DFT results

Within DD-PBE0 on HSE06 geometries, the lanthanum–fluorine complex (La(Hf)–F(O)) in polar orthorhombic hafnium(IV) oxide (Pca21, No. 29) (charge -1, spin 1/2, on the O site with 3 Hf at a mean 2.10 Å, about C1 symmetry, nucleus: La with 7 O at 2.20 to 2.77 Å and 1 F at 2.47 Å, part of the defect, 3.82 Å from the atom with the most spin) (remark: hardly checked against measurements for such a metal; this charge is never the stable one; the electron may be partly the host's own; the isotropic part lacks core polarization) is found to have a ¹³⁹La isotropic hyperfine coupling constant of 2.76 MHz and a b(¹³⁹La) (A∥ = a_iso + 2b) of 0.82 MHz.

The vacancy–aluminum complex (V(O)–Al(La)) in hexagonal lanthanum sesquioxide (P-3m1, No. 164) (charge -2, spin 1, on the O site with 4 La at a mean 2.39 Å, about C1 symmetry, nucleus: La with 6 O at 2.35 to 2.84 Å, 3.83 Å from the atom with the most spin) was studied in r2SCAN on HSE06 geometries (remark: hardly checked against measurements for such a metal; the ground state is unsure; probably depends on the cell's size; the orbital term is left out, and may be large; the isotropic part lacks core polarization), where its ¹³⁹La isotropic hyperfine coupling constant equals 61.0 MHz and its b(¹³⁹La) (A∥ = a_iso + 2b) equals 2.61 MHz.

The phosphorus–lanthanum complex (P(Si)–La(Hf)) in hafnium(IV) silicate (I41/amd, No. 141) (charge +1, spin 1/2, about C2v symmetry, nucleus: La with 8 O at 2.29 to 2.49 Å, part of the defect, 2.43 Å from the atom with the most spin) was studied in DD-PBE0 on HSE06 geometries (remark: the isotropic part lacks core polarization), where its ¹³⁹La isotropic hyperfine coupling constant equals -81.9 MHz and its b(¹³⁹La) (A∥ = a_iso + 2b) equals 107 MHz.